Simulation summary

a-InGaZnO4 (cooling rate 3 K/ps), O atom (bonded to 1 In and 2 Zn at 1.92 to 2.33 Å), defect-free, quenched sample 2 by r²SCAN with semicore states (remark: such values missed their lab check; a learned potential made the glass) → C_Q (e²qQ/h) of ¹⁷O 1.52 MHz